Computed values

PET-MAD-S 1.6 (machine-learned potential) run on TaNbC2 (P-6m2) finished: cell volume per atom = 12 Å3/atom